Formula  Symmetry  Theory  Average volume per atom [Å^3/atom]
ZnAl$_2$Si$_2$  P2/c  r2SCAN  17.4
Ag$_2$Ta$_2$Se$_5$  P2$_1$/m  r²SCAN+rVV10  21.5
CuZr$_2$N$_3$  Immm  r2SCAN  12.1
Ba$_3$CS  P-1  r2SCAN  40.3